Calculated properties

We ran r2SCAN meta-GGA on Pd-doped Σ3 (111)[1-10] symmetric tilt grain boundary of fcc Cu (substituting for Cu on the boundary plane, one solute atom per 0.66 nm²) (remark: this method missed its lab check) and found that its segregation energy relative to a substitutional site in bulk Cu (negative = favorable segregation) is 0.01 eV.
When the reaction SiCl* + H* → HCl* + Si* on Mo(111) is calculated with RPBE//rev-vdW-DF2 (remark: probably too high; only an estimate, as no saddle converged; a reactant or product has no intact minimum), the E_a relative to separately adsorbed reactants is 1.13 eV.
We ran HSE06 hybrid DFT on Li on Hf's site in monoclinic HfO2 (P21/c) (charge -2, spin 1/2, about C1 symmetry, nucleus: O with 3 Hf at 2.03 to 2.16 Å, 2.8 Å from the atom with the most spin) (remark: this charge is never the stable one) and found that its isotropic hyperfine parameter a for ¹⁷O is -6.90 MHz, its ¹⁷O axial hyperfine parameter b with A∥ = a + 2b is -6.48 MHz, its ¹⁷O C_Q is -0.99 MHz, its η is 0.54, its Voronoi atomic spin population ρ is 0.035 electrons and its PAW-sphere s spin population of the atom is 0.001 electrons.
We ran RPBE//r2SCAN+rVV10 on HfCl4 adsorbed on pristine Ta(110) (1.23 nm² cell) (remark: not checked against measurements) and found that its molecular E_ads, negative for exothermic adsorption is -1.06 eV.
When B at an interstitial site (B_i) in 1T-HfS2 is calculated with DD-RSH-CAM + a hydrogenic model with r2SCAN's band mass (remark: a lower state may be missing; this method missed its lab check), the ε(2+/+) − E_v is 1.95 eV, the E_c − ε(2+/+) is 0.10 eV, the ε(+/0) − E_v is 2.02 eV and the donor ionization energy (+/0) is 0.02 eV.
When the etch step (*N)2SiF2 + HCl(g) → (*N)SiClF2 + *NH (HCl breaking the Si-N back bond; once the site has reacted with 1 HF) on amorphous Si3N4 with 4.3 F and 4.3 NH per nm² (at the Si that starts bonded to F at 1.58, F at 1.58, N at 1.72 and N at 1.74 Å, whose 1.72 Å bond breaks, 1.16 nm² cell) is calculated with RPBE//r2SCAN+rVV10 (remark: not checked against measurements; its edge-sharing tetrahedra may be unusually reactive; one patch of a glass that a learned potential made; one site of one small amorphous model; the surface is metastable, as it has a lower form), the relative energy of the product (separated reactants = 0) is 0.11 eV.
We ran HSE06 hybrid DFT on Cd substitutional at the Sn site of freestanding single-layer 1T-SnS2 (remark: such sites, shapes and spins missed their lab check) and found that its total spin magnetisation (q = 0) is 0.0 μB, its nearest-neighbour Cd–S distance in charge state 0 is 2.57 Å, its atomic charge of Cd by Bader partitioning, total charge 0 is 0.95 e, its total spin magnetisation (q = -1) is 1 μB, its nearest-neighbour Cd–S distance in charge state -1 is 2.61 Å and its atomic charge of Cd by Bader partitioning, total charge -1 is 0.97 e.
When HfAu3 (Pmmn, orthorhombic) (r2SCAN structure, axes a < c < b) is calculated with LAK + Boltzmann transport with a constant relaxation time (remark: the same calculation in r2SCAN missed its lab check on Hall coefficients for a constant mean free path; a component's sign depends on the scattering that is assumed; so anisotropic that a polycrystal's value can lie far from the mean), the ordinary R_H (B ∥ a, B → 0, 295 K) is -3.78 ×10⁻¹⁰ m³/C, the 295 K ordinary Hall coeff. (low field, B along b, − for electrons, + for holes) is -1.46 ×10⁻¹⁰ m³/C, the ordinary Hall coefficient R_0 in the low-field limit (T = 295 K, H ∥ c, negative for electrons) is -1.09 ×10⁻¹⁰ m³/C and the ordinary ⟨R_H⟩ (295 K, B → 0, orientation average) is -2.11 ×10⁻¹⁰ m³/C.
When the reaction butanal → C4H8O* (in which its C bonds to the surface's N) on bare (100) face of TiN (1.16 nm² cell) is calculated with optB88-vdW//r2SCAN+rVV10 (remark: r2SCAN+rVV10 missed its lab check on barriers; the path was followed in a higher electronic state), the energy barrier with respect to the adsorbed state is 0.68 eV and the saddle-point energy relative to the isolated reactants is -0.71 eV.
When a Ge vacancy (V_Ge) in zinc-blende SiGe (F-43m, cubic) (an ordered alloy, net spin 1 μB at charge -1 and 2 μB at charge -2) is calculated with DD-r2SCAN + one-dimensional multiphonon theory with HSE06 coupling (remark: the same atoms are lower as another defect; the spin is unsure; from an extrapolated curve; other routes probably dominate; such values missed their lab check badly, and real capture can be far faster), the direct nonradiative multiphonon hole capture cross section at T = 300 K, initial charge state -2 is 3e-23 cm².
When a single gas-phase pair of neutral Os and Pb atoms (lowest electronic state found, relative to the separate atoms) is calculated with scalar-relativistic LDA (remark: not checked against measurements; lacks spin-orbit coupling, which matters here), the interaction energy at a separation of 1.2 Å is 146.2 eV, the interaction energy at a separation of 1.3 Å is 93.95 eV, the interaction energy at a separation of 1.4 Å is 60.11 eV, the interaction energy at a separation of 1.5 Å is 38.12 eV, the interaction energy at a separation of 1.6 Å is 23.86 eV and the interaction energy at a separation of 1.8 Å is 7.186 eV.
When an isolated pair of neutral Mg and Cu atoms (lowest electronic state found, classical scattering by the repulsive part of the potential, Mg striking Cu at rest, by laboratory energy) is calculated with scalar-relativistic r2SCAN (remark: not checked against measurements), the nuclear stopping cross section per target atom at a projectile energy of 138 eV is 155 eV Å², the nuclear stopping cross section per target atom at a projectile energy of 415 eV is 278 eV Å², the nuclear stopping cross section per target atom at a projectile energy of 1382 eV is 443 eV Å² and the nuclear stopping cross section per target atom at a projectile energy of 4147 eV is 609 eV Å².
We ran ωB97M-V//ωB97X-D3(BJ) on dissociative electron ionisation of an isolated P(NH2)2 molecule into P(NH2)⁺, neutral NH2 and 2 outgoing electrons (remark: not checked against measurements) and found that its reaction threshold energy from thermochemistry at 0 K is 10.75 eV.
We ran r2SCAN with semicore states on an O atom (bonded to 4 In at 2.07 to 2.54 Å) in amorphous oxide with a metal composition of In:Ga:Zn = 3:1:2 (defect-free, quenched sample 2) (remark: such values missed their lab check; a learned potential made the glass) and found that its ¹⁷O quadrupolar coupling constant C_Q is 3.17 MHz.
We ran ωB97X-D3(BJ) on the gas-phase proton-transfer reaction HfCl4 + HI → HfCl3I + HCl and found that its Hf–Cl bond distance (reacting bond, first reactant) is 2.31 Å, its Mayer bond order (MBO) of the reactive Hf–Cl bond in the first reactant is 1.17, its Hirshfeld charge of Hf in the first reactant is 0.66 e, its internuclear distance of the reacting H–I bond in the second reactant is 1.61 Å and its BO_Mayer(H–I) of the reacting bond in reactant 2 is 0.99.
We ran DFT-LDA on tetragonal (P42/nmc) ZrO2 with B on 6.25% of the cation sites and compensating vacancies on 1.56% of the O sites (stress-free, one quasi-random Zr30B2O63 cell) (remark: not checked against measurements; the tetragonal cell is distorted, and is tetragonal only on average) and found that its mean high-frequency relative permittivity is 5.37.
When gaseous ZnEt(NMe2) (name: (dimethylamido)(ethyl)zinc) is calculated with ωB97M-V//ωB97X-D3(BJ), the contribution of nitrogen 2p atomic orbitals to the molecular orbital that loses an electron on vertical ionization is 75 %, the contribution of hydrogen 1s atomic orbitals to the molecular orbital that loses an electron on vertical ionization is 18 % and the r_rms of the orbital vacated on vertical ionisation is 1.5 Å.
We ran scalar-relativistic CCSD(T) on a single gas-phase pair of neutral Na and Kr atoms (lowest electronic state found, classical scattering by the repulsive part of the potential, by centre-of-mass energy) (remark: not checked against measurements) and found that its momentum-transport cross section for collisions at 100 eV is 3.34 Å², its momentum-transport cross section for collisions at 300 eV is 1.84 Å², its momentum-transport cross section for collisions at 1000 eV is 0.907 Å² and its momentum-transport cross section for collisions at 3000 eV is 0.408 Å².
We ran r2SCAN meta-GGA on W on Ru's site in hcp Ru (P63/mmc) (remark: the same calculation in PBEsol missed its lab check) and found that its algebraically smallest eigenvalue of P_ij, the elastic dipole tensor (positive if the crystal expands) is 4.5 eV, its intermediate eigenvalue of the elastic dipole tensor (positive for lattice expansion) is 4.5 eV and its maximum eigenvalue of the elastic dipole tensor P_ij (positive = expansive) is 5.8 eV.
We ran harmonic transition-state theory on rev-vdW-DF2 on the reaction SiH2OCH(CH2N(CH3)2)(CH3)* → dmap* + SiH2* on Ni/Si-terminated NiSi(010) (axes b < a < c) (dmap: 1-dimethylamino-2-propoxide) (remark: this method missed its lab check on barriers) and found that its 200 °C forward rate constant, log10(k/s⁻¹) is 12.5, its 300 °C forward rate constant, log10(k/s⁻¹) is 12.6, its 400 °C forward rate constant, log10(k/s⁻¹) is 12.6 and its log10 k_b (s⁻¹ per site, unit coverages) at 300 °C is 6.2.
We ran CCSD(T)//ωB97X-D3(BJ) on the gas-phase dissociative ionization e⁻ + AlCl(OSiMe3) → AlCl + OSiMe3⁺ (rearranged) + 2 e⁻ (remark: not checked against measurements) and found that its reaction threshold energy from thermochemistry at 0 K is 9.75 eV.
We ran r2SCAN+rVV10//rev-vdW-DF2 on the reaction (EtCp)* → cyclo[C(CHCH3)CHCHCHCH]* + H* on Si-terminated CoSi2(111) (remark: the same calculation in rev-vdW-DF2 missed its lab check; the barrier may be too low, as DFT didn't follow the whole path) and found that its intrinsic activation energy of the surface step, from the adsorbed reactant is 0.94 eV.
When the reaction CH2C(O)CHCO* → CH2C(CH)O* + CO* on Ni(111) is calculated with rev-vdW-DF2 (remark: this method missed its lab check), the intrinsic activation energy of the surface step, from the adsorbed reactant is 0.61 eV.
We ran r2SCAN meta-GGA on a P atom occupying a Ni lattice site (P_Ni) in Ni2Si (Pnma, orthorhombic) (the 4c Ni site whose nearest neighbor is Si at 2.29 Å) and found that its ΔV_rel, 192-site supercell is 4.8 Å^3, its separation between the defect atom and its nearest Ni neighbour is 2.34 Å, its P defect-atom offset from the site center, Δr is 0.12 Å and its QTAIM charge of the P defect atom is -0.78 e.
When a pseudomorphic Pb film on Mo(100) is calculated with rev-vdW-DF2 (remark: the same calculation in r2SCAN+rVV10 missed its lab check on wetting; a layer relaxed to another structure in this method), the incremental formation energy per atom of layer 3 vs. unstrained bulk metal is 0.22 eV.
When an H atom (neighbours Zn at 1.63 Å (which has 3 O), Zn at 1.95 Å (3 O); nearest O at 2.60 and 2.63 Å) at an O vacancy holding two H (charge 0; as two H on metals; the missing O was bonded to 1 In and 3 Zn; nearest metals Zn at 1.9 Å, Zn at 2.1 Å, Zn at 2.3 Å, In at 2.6 Å and Zn at 3.1 Å) in amorphous In-Ga-Zn oxide (In:Ga:Zn = 1:1:4) is calculated with LAK on r2SCAN geometries (remark: such values missed their lab check, which had only other elements; a learned potential made the glass), the C_Q (e²qQ/h) of ²H is 0.048 MHz and the quadrupole asymmetry parameter η is 0.53.
We ran rev-vdW-DF2 on an ordered monolayer of the alkene C14H12 (Si-H* + R-CH=CH2 → Si-CH2CH2R*, R = biphenyl-4-yl) on Si(111), with one H on each top Si atom (3.13 molecules per nm², 2 per cell) and found that its average number of bonds to the surface is 1 per molecule and its average adsorbate–substrate bond length d(C–Si) is 1.91 Å.
We ran r2SCAN+rVV10 on the Al(001)/P4mm-PbTiO3(001)/Al(001) junction in short circuit (17 cation planes thick, ending in PbO, fcc Al strained to fit the film, abrupt single-domain model) (remark: not checked against measurements; a band edge is near the Fermi level in r2SCAN+rVV10, so carriers may spill into the film) and found that its thickness-direction zero-field polarization of the structure midway through the film is 88.5 μC cm⁻².
When the reaction O-H* + MoOF4 → O-MoOF3* + HF at a full inhibitor layer of bis(dimethylamino)dimethylsilane (bound by SiMe2(NMe2)2 + H* → SiC4H12N* + C2H7N; 2.1 per nm²), less one molecule per cell, on a-SiO2 with an OH site density of 4.1 sites/nm² (1.45 nm² cell, gas at 10 Pa) is calculated with transition-state theory on HSE06-D3(BJ)//r2SCAN+rVV10 (remark: not checked against measurements; one patch of a glass that a learned potential made; the reference layer relaxed to a lower form; the slab has a lower form; with estimated vibrations), the log10 of the reverse rate constant in s⁻¹ at 400 °C is 10.7, the Arrhenius activation energy for desorption of the gaseous product at 400 °C is 0.36 eV, the log10 k in s⁻¹ for the product desorption step at 400 °C is 12.4 and the log10 of the reactive sticking coefficient at 400 °C is -5.2.
When the aqueous cleavage of the Si-N bond of Si(NHSiH3)2F-NHSiH3 (a cluster model of silicon nitride) by H2O2 (keeping its O-O bond) (3 further explicit waters, etchant at 1 mol/L, associative path) is calculated with ωB97M-V/SMD//B3LYP-D4 (remark: this method missed its lab check; ωB97M-V's Si-N barriers are far below those from measured etch rates), the Gibbs free energy of activation ΔG‡ at 25 °C for the greatest climb from the reactants or any previously reached minimum is 70.9 kJ/mol, the base-10 logarithm of the per-bond Eyring rate in s⁻¹ at 25 °C and an etchant concentration of 1 mol L⁻¹ is 0.4 and the common logarithm of the per-bond second-order rate constant k_2 in L mol⁻¹ s⁻¹ (Eyring theory, 25 °C, infinite dilution) is 0.4.
We ran r2SCAN+rVV10 on polar orthorhombic (Pca21) Hf0.5Zr0.5O2 with Al on 6.25% of the cation sites and compensating vacancies on 1.56% of the O sites ((111) film at 0% biaxial strain, one quasi-random Hf15Zr15Al2O63 cell, uniform polarization reversal through the tetragonal structure) (remark: not checked against measurements; the tetragonal structure is distorted) and found that its ΔE_sw (switching barrier) is 49.2 meV per formula unit, its E_reversed − E_initial (dopants fixed in place) is 37.6 meV per formula unit, its spontaneous polarization P_s (half the switched charge along c) is 42.8 μC cm⁻² and its spontaneous polarization in the film thickness direction is 25.0 μC cm⁻².
We ran DFT-LDA on rock salt GaN with Zn on 12.5% of the cation sites and Mo on 4.17% of the cation sites (stress-free, one quasi-random Ga40Zn6Mo2N48 cell) (remark: the same calculation in HSE06 missed its lab check) and found that its computed band gap E_g (counting any defect levels) is 0.9 eV.